Formula  Space group  Case  Theory  Remark  Formation energy relative to the most stable Cl site in the extreme Pt-rich limit, where a native defect has zero formation energy [eV]
PtAl2  Fm-3m  Cl on Al's site  r2SCAN meta-GGA  not checked against measurements  0.87